PBEsol+D3(BJ) predicts that Ba3SSe2 (Immm) has a frequency of the lowest Γ-point optical mode (negative values denote imaginary frequencies) of 72.74 cm⁻¹. LDA gives ordered Zr0.5Ti0.5Te2 (C2/m, no. 12) a frequency of the lowest Γ-point optical mode (negative values denote imaginary frequencies) of 76.84 cm⁻¹.